* ordered Mg₀.₂₅Zn₀.₇₅Se [P4̄3m], substitutional Sb impurity at the Mg site, an ordered alloy: r2SCAN r_min(Sb–Se), charge state q = 0 2.74 angstrom, off-centre displacement of the Sb atom at charge 0 0.78 angstrom, r_min(Sb–Zn), charge state q = -1 2.58 angstrom, off-centre displacement of the Sb atom at charge -1 0.77 angstrom